Calculated properties

Hf3Zr3Ge2N (P31m) (1 + 1 superlattice) was studied in rev-vdW-DF2, where its electronic density of states near the Fermi level (within about 0.4 eV) equals 0.808 states/eV per atom.
B2 TaW was studied in DFT-r2SCAN, where its atomic volume equals 16.9 A^3/atom.
Within DFT-PBEsol, Ir2In3 (P-3m1) is found to have an atomic volume of 19.2 A^3/atom.
Within DFT-r2SCAN, TaMnFe (Imma) is found to have a ρ_calc of 12.78 g cm⁻³, an average nearest-neighbor distance ⟨d_NN⟩ of 2.488 Å, an a of 4.668 Å, a unit-cell parameter b of 4.838 Å, a c lattice constant of 6.714 Å and a mean nearest-neighbour (NN) distance of tantalum for a coordination number of 16 of 2.817 Å.
A sheet of GeP (two layers, parallel, P over P) was studied in HLE17, where its E_vac − E_CBM equals 5.47 eV.
scheelite YNbO4 was studied in SevenNet-0 (machine-learned potential), where its formation enthalpy equals -3.13 eV atom⁻¹.
Within DFT-r2SCAN, HfZrCN (P-6m2) (2 + 2 superlattice) is found to have a calculated electronic band gap of 0.00 eV.
Within DFT-PBEsol, ordered AgAl0.5Ga0.5S2 (P222_1) (2 + 2 superlattice) is found to have an atomic volume of 21.0 A^3/atom.
Within DFT (LDA), CsErS2 (R-3m) is found to have a magnetic moment per atom of 0.75 μB per atom.
PbSiGe6C2 (Imm2) (1 + 1 superlattice) was studied in GFN1-xTB (tight binding) (remark: doubtful: it relaxed to a cell whose proportions differ from the given one's by over 8%), where its electronic density of states near the Fermi level (within about 0.4 eV) equals 0.280 states/eV per atom.
Within BEEF-vdW, VCrB2 (C2/m) (4 + 4 superlattice) (remark: doubtful: it includes the strain energy of another functional's geometry) is found to have a formation enthalpy of -0.68 eV atom⁻¹.
Pd3Cu2 (R-3m) was studied in DFT-HSE06, where its atomic volume equals 13.9 A^3/atom.